Simulation summary

compound	case	method	remark	core-level C 1s binding-energy shift (relative to C bonded to 3 H and Si in gaseous SiMe3(NMe2)) [eV]
dried amorphous SiO2, with strained, exposed Si and 1.4 free OH per nm²	C atom (bonded to 3 H and Si; C-Si 1.86 Å; one of 2 alike) of intact adsorbed SiMe3(NMe2), coverage 0.69 per nm²	HSE06 ΔSCF on r2SCAN+rVV10 geometries	not checked against measurements; one small patch, and a learned potential made the glass; the surface is metastable, as it has a lower form	0.86